With DFT (r2SCAN), we obtain for the (112̄0) surface of Sc₂PBi in P6₃/mmc, #194 (film thickness 5.7 Å) a nearest-neighbor distance averaged over all atoms of 2.649 angstrom, a height difference between the highest and lowest nuclei in the film of 4.660 angstrom and a shortest interatomic distance of 2.525 angstrom.
With DFT (r2SCAN), we obtain for LaPdGe₂ (lanthanum palladium germanide) in Cmcm, #63 a volume of 21.2 Å3/atom.